{"compound": "RbLi6NbO6", "space_group": "R-3m", "method": "r²SCAN", "theoretical density [g/cm3]": 3.69, "energy relative to the most stable decomposition products [meV/atom]": 0, "cohesive energy (E_coh) [eV per atom]": 4.72}
{"compound": "cesium thallium chloride (CsTlCl2)", "space_group": "Imma", "method": "r2SCAN+rVV10", "theoretical density [g/cm3]": 5.37, "energy relative to the most stable decomposition products [meV/atom]": 21, "cohesive energy (E_coh) [eV per atom]": 3.20}